SevenNet-0 (machine-learned potential) run on NaSe (disodium diselenide) [P6_3/mmc] finished: isotropic shear modulus μ (Hill approximation) = 7.72 GPa, Young's modulus E in the Hill approximation = 20.55 GPa, elastic tensor component C11 = 36.36 GPa, elastic tensor component C12 = 20.89 GPa, elastic tensor component C13 = 13.26 GPa, elastic tensor component C33 = 23.27 GPa
SevenNet-l3i5 (machine-learned potential) run on FePt4 [I4/m] finished: isotropic shear modulus μ (Hill approximation) = 40.19 GPa, Young's modulus E in the Hill approximation = 114.0 GPa, elastic tensor component C11 = 278.4 GPa, elastic tensor component C12 = 201.4 GPa, elastic tensor component C13 = 212.3 GPa, elastic tensor component C33 = 302.9 GPa
PBEsol run on Cd4SeSPo2 [I-4] finished: isotropic shear modulus μ (Hill approximation) = 13.08 GPa, Young's modulus E in the Hill approximation = 35.76 GPa, maximum zone-centre vibrational frequency of the computational cell = 255.5 cm-1, Cd2SPo–Cd2SePo mixing energy (I-42d endmembers as reference) = 0.516 meV atom⁻¹, isotropic Poisson ratio (VRH) = 0.367, longitudinal acoustic velocity (polycrystalline average) = 3.103 km s⁻¹
r2SCAN run on KAgSe [P4/nmm] finished: isotropic shear modulus μ (Hill approximation) = 14.00 GPa, Young's modulus E in the Hill approximation = 36.61 GPa, elastic tensor component C11 = 57.93 GPa, elastic tensor component C12 = 13.02 GPa, elastic tensor component C13 = 23.63 GPa, elastic tensor component C33 = 49.44 GPa
r2SCAN run on delafossite copper indium oxide [R-3m] finished: isotropic shear modulus μ (Hill approximation) = 39.68 GPa, Young's modulus E in the Hill approximation = 108.8 GPa, elastic tensor component C11 = 190.2 GPa, elastic tensor component C12 = 81.12 GPa, elastic tensor component C13 = 109.7 GPa, elastic tensor component C33 = 349.7 GPa
PET-OMat-S (machine-learned potential) run on Fe6Co2Pt [Immm] finished: isotropic shear modulus μ (Hill approximation) = 76.20 GPa, Young's modulus E in the Hill approximation = 200.0 GPa, maximum zone-centre vibrational frequency of the computational cell = 317.0 cm-1, isotropic Poisson ratio (VRH) = 0.312, longitudinal acoustic velocity (polycrystalline average) = 5.342 km s⁻¹, aggregate shear-wave velocity VS = 2.791 km s⁻¹
PBEsol run on Fr2TeS2 [Cmc2_1] finished: isotropic shear modulus μ (Hill approximation) = 9.10 GPa, Young's modulus E in the Hill approximation = 22.75 GPa, isotropic Poisson ratio (VRH) = 0.250, longitudinal acoustic velocity (polycrystalline average) = 2.145 km s⁻¹, aggregate shear-wave velocity VS = 1.239 km s⁻¹
PET-OMat-S (machine-learned potential) run on La2Rh3Zn [P6_3/mmc] finished: isotropic shear modulus μ (Hill approximation) = 14.42 GPa, Young's modulus E in the Hill approximation = 41.39 GPa, elastic tensor component C11 = 160.2 GPa, elastic tensor component C12 = 62.76 GPa, elastic tensor component C13 = 86.71 GPa, elastic tensor component C33 = 165.4 GPa
MACE-MPA-0 (machine-learned potential) run on Ni4AgAuSn8 [C2/m] finished: isotropic shear modulus μ (Hill approximation) = 33.64 GPa, Young's modulus E in the Hill approximation = 88.44 GPa, maximum zone-centre vibrational frequency of the computational cell = 188.1 cm-1, Ni2AuSn4–Ni2AgSn4 mixing energy (R-3m endmembers as reference) = 0.868 meV atom⁻¹, isotropic Poisson ratio (VRH) = 0.315, longitudinal acoustic velocity (polycrystalline average) = 3.803 km s⁻¹
MACE-MPA-0 (machine-learned potential) run on Ru2PtNiAl4 [P4mm] finished: isotropic shear modulus μ (Hill approximation) = 89.52 GPa, Young's modulus E in the Hill approximation = 232.1 GPa, elastic tensor component C11 = 283.6 GPa, elastic tensor component C12 = 139.4 GPa, elastic tensor component C13 = 140.0 GPa, elastic tensor component C33 = 300.8 GPa
HSE06 run on Ba3CaS4 [Cmmm] finished: isotropic shear modulus μ (Hill approximation) = 27.89 GPa, Young's modulus E in the Hill approximation = 69.85 GPa, isotropic Poisson ratio (VRH) = 0.252, longitudinal acoustic velocity (polycrystalline average) = 4.612 km s⁻¹, aggregate shear-wave velocity VS = 2.655 km s⁻¹, Debye temperature ΘD from the average sound velocity = 281.1 K
SevenNet-0+D3(BJ) (machine-learned potential) run on Te2O3ClF [P1] finished: isotropic shear modulus μ (Hill approximation) = 10.81 GPa, Young's modulus E in the Hill approximation = 28.21 GPa, maximum zone-centre vibrational frequency of the computational cell = 671.9 cm-1, isotropic Poisson ratio (VRH) = 0.304, longitudinal acoustic velocity (polycrystalline average) = 2.773 km s⁻¹, aggregate shear-wave velocity VS = 1.471 km s⁻¹
MACE-MPA-0 (machine-learned potential) run on TaNb3Sn2O12 [P1] finished: isotropic shear modulus μ (Hill approximation) = 41.94 GPa, Young's modulus E in the Hill approximation = 108.7 GPa, maximum zone-centre vibrational frequency of the computational cell = 830.4 cm-1, Ta2SnO6–Nb2SnO6 mixing energy (C2/c endmembers as reference) = 0.320 meV atom⁻¹, isotropic Poisson ratio (VRH) = 0.295, longitudinal acoustic velocity (polycrystalline average) = 4.899 km s⁻¹
PET-OMAD-S (machine-learned potential) run on BeCd3SeTe3 [Cm] finished: isotropic shear modulus μ (Hill approximation) = 14.49 GPa, Young's modulus E in the Hill approximation = 39.26 GPa, maximum zone-centre vibrational frequency of the computational cell = 428.9 cm-1, isotropic Poisson ratio (VRH) = 0.355, longitudinal acoustic velocity (polycrystalline average) = 3.357 km s⁻¹, aggregate shear-wave velocity VS = 1.592 km s⁻¹
SevenNet-l3i5 (machine-learned potential) run on La3Cu [P4/mmm] (remark: doubtful: it relaxed to a cell whose proportions differ from the given one's by over 8%) finished: isotropic shear modulus μ (Hill approximation) = 8.49 GPa, Young's modulus E in the Hill approximation = 23.56 GPa, elastic tensor component C11 = 54.58 GPa, elastic tensor component C12 = 23.18 GPa, elastic tensor component C13 = 27.54 GPa, elastic tensor component C33 = 49.17 GPa
PET-OMat-S (machine-learned potential) run on MoPt8 [I4/mmm] finished: isotropic shear modulus μ (Hill approximation) = 78.81 GPa, Young's modulus E in the Hill approximation = 213.7 GPa, elastic tensor component C11 = 353.4 GPa, elastic tensor component C12 = 170.3 GPa, elastic tensor component C13 = 213.4 GPa, elastic tensor component C33 = 323.0 GPa
PET-OMat-S (machine-learned potential) run on Ta3SiGe5 [C2] finished: isotropic shear modulus μ (Hill approximation) = 96.03 GPa, Young's modulus E in the Hill approximation = 238.8 GPa, maximum zone-centre vibrational frequency of the computational cell = 343.2 cm-1, TaSi2–TaGe2 mixing energy (P6422 endmembers as reference) = 13.00 meV atom⁻¹, isotropic Poisson ratio (VRH) = 0.243, longitudinal acoustic velocity (polycrystalline average) = 5.153 km s⁻¹
PET-MAD-S 1.6 (machine-learned potential) run on ScHfZrZn3 [I4/mmm] finished: isotropic shear modulus μ (Hill approximation) = 28.73 GPa, Young's modulus E in the Hill approximation = 78.29 GPa, maximum zone-centre vibrational frequency of the computational cell = 240.5 cm-1, ScZr2Zn3–ScHf2Zn3 mixing energy (P4/mmm endmembers as reference) = 2.530 meV atom⁻¹, isotropic Poisson ratio (VRH) = 0.362, longitudinal acoustic velocity (polycrystalline average) = 4.136 km s⁻¹
PET-OMAD-S (machine-learned potential) run on Al4B2As3Sb3 [Cm] finished: isotropic shear modulus μ (Hill approximation) = 38.11 GPa, Young's modulus E in the Hill approximation = 96.75 GPa, isotropic Poisson ratio (VRH) = 0.269, empirically predicted hardness HV = 5.755 GPa
SevenNet-l3i5 (machine-learned potential) run on InAl2P2As [I-4m2] finished: isotropic shear modulus μ (Hill approximation) = 35.30 GPa, Young's modulus E in the Hill approximation = 90.56 GPa, elastic tensor component C11 = 123.8 GPa, elastic tensor component C12 = 30.43 GPa, elastic tensor component C13 = 52.96 GPa, elastic tensor component C33 = 104.6 GPa
SevenNet-l3i5 (machine-learned potential) run on Mg5Pt6In [Immm] finished: isotropic shear modulus μ (Hill approximation) = 43.10 GPa, Young's modulus E in the Hill approximation = 117.0 GPa, isotropic Poisson ratio (VRH) = 0.357, longitudinal acoustic velocity (polycrystalline average) = 4.016 km s⁻¹, aggregate shear-wave velocity VS = 1.895 km s⁻¹, Debye temperature ΘD from the average sound velocity = 250.8 K
MACE-MPA-0 (machine-learned potential) run on Ca4MgAu [F-43m] finished: isotropic shear modulus μ (Hill approximation) = 13.04 GPa, Young's modulus E in the Hill approximation = 33.73 GPa, elastic tensor component C11 = 48.44 GPa, elastic tensor component C12 = 16.57 GPa, elastic tensor component C44 = 11.40 GPa, isotropic Poisson ratio (VRH) = 0.293
SevenNet-0 (machine-learned potential) run on Hf2Nb2Ti3C7 [R-3m] finished: isotropic shear modulus μ (Hill approximation) = 143.6 GPa, Young's modulus E in the Hill approximation = 365.5 GPa, elastic tensor component C11 = 440.4 GPa, elastic tensor component C12 = 157.5 GPa, elastic tensor component C13 = 196.5 GPa, elastic tensor component C33 = 426.0 GPa
SevenNet-0 (machine-learned potential) run on Nb2NiAs [P2_1/m] finished: isotropic shear modulus μ (Hill approximation) = 32.19 GPa, Young's modulus E in the Hill approximation = 91.21 GPa, isotropic Poisson ratio (VRH) = 0.417, longitudinal acoustic velocity (polycrystalline average) = 5.140 km s⁻¹, aggregate shear-wave velocity VS = 1.943 km s⁻¹, Debye temperature ΘD from the average sound velocity = 262.9 K
PET-OMat-S (machine-learned potential) run on Ba4Co3NiGa8 [Cm] finished: isotropic shear modulus μ (Hill approximation) = 22.67 GPa, Young's modulus E in the Hill approximation = 59.23 GPa, maximum zone-centre vibrational frequency of the computational cell = 220.2 cm-1, BaNiGa2–BaCoGa2 mixing energy (Cmcm endmembers as reference) = -0.974 meV atom⁻¹, isotropic Poisson ratio (VRH) = 0.307, longitudinal acoustic velocity (polycrystalline average) = 3.621 km s⁻¹
rVV10 run on Mg2MnI4Br2 [C2/m] finished: isotropic shear modulus μ (Hill approximation) = 9.99 GPa, Young's modulus E in the Hill approximation = 25.74 GPa, maximum zone-centre vibrational frequency of the computational cell = 239.4 cm-1, largest on-site spin moment = 4.495 μ_B, Mg2MnI6–Mg2MnBr6 mixing energy (P-31m endmembers as reference) = 7.968 meV atom⁻¹, isotropic Poisson ratio (VRH) = 0.288
PET-OMat-S (machine-learned potential) run on FeGe2 (iron digermanide) [P4_2/mnm] finished: isotropic shear modulus μ (Hill approximation) = 60.55 GPa, Young's modulus E in the Hill approximation = 155.3 GPa, elastic tensor component C11 = 172.1 GPa, elastic tensor component C12 = 139.6 GPa, elastic tensor component C13 = 60.38 GPa, elastic tensor component C33 = 209.1 GPa
HSE06 run on Nb4CoIr3Pb4 [P-43m] finished: isotropic shear modulus μ (Hill approximation) = 65.50 GPa, Young's modulus E in the Hill approximation = 174.6 GPa, NbIrPb–NbCoPb mixing energy (F-43m endmembers as reference) = 8.437 meV atom⁻¹, isotropic Poisson ratio (VRH) = 0.333, longitudinal acoustic velocity (polycrystalline average) = 4.517 km s⁻¹, aggregate shear-wave velocity VS = 2.261 km s⁻¹
MACE-MPA-0 (machine-learned potential) run on Zr3Ti3CoS2 [P-62m] finished: isotropic shear modulus μ (Hill approximation) = 59.98 GPa, Young's modulus E in the Hill approximation = 159.0 GPa, elastic tensor component C11 = 207.4 GPa, elastic tensor component C12 = 105.1 GPa, elastic tensor component C13 = 127.7 GPa, elastic tensor component C33 = 244.9 GPa
SevenNet-0 (machine-learned potential) run on half-Heusler TiPtGe [F-43m] finished: isotropic shear modulus μ (Hill approximation) = 21.70 GPa, Young's modulus E in the Hill approximation = 61.91 GPa, elastic tensor component C11 = 161.2 GPa, elastic tensor component C12 = 130.6 GPa, elastic tensor component C44 = 27.42 GPa, isotropic Poisson ratio (VRH) = 0.427
PET-OMat-S (machine-learned potential) run on VNi4Al [C2/m] finished: isotropic shear modulus μ (Hill approximation) = 73.33 GPa, Young's modulus E in the Hill approximation = 194.3 GPa, isotropic Poisson ratio (VRH) = 0.325, longitudinal acoustic velocity (polycrystalline average) = 6.130 km s⁻¹, aggregate shear-wave velocity VS = 3.122 km s⁻¹, Debye temperature ΘD from the average sound velocity = 461.4 K
PET-OMat-S (machine-learned potential) run on RuRhAl2 [P4/mmm] finished: isotropic shear modulus μ (Hill approximation) = 106.9 GPa, Young's modulus E in the Hill approximation = 270.4 GPa, elastic tensor component C11 = 324.0 GPa, elastic tensor component C12 = 121.2 GPa, elastic tensor component C13 = 126.3 GPa, elastic tensor component C33 = 331.8 GPa